hydroxylated monoclinic HfO2(-111), with 2.3 terminal OH and 2.3 bridging OH per nm², C atom (in C4H12N2Sb; bonded to 3 H and N; 1.1 Å above the adsorbate-free surface's top heavy atom; one of 3 alike) of the adsorbed product of the step O-H* + Sb(NMe2)3 → O-Sb(NMe2)2* + HNMe2, coverage 0.76 per nm² by r2SCAN+rVV10 (remark: the product may have lower forms) -> min. C-H bond distance 1.09 Å, d_max(C–H) 1.10 Å, C-N bond distance 1.49 Å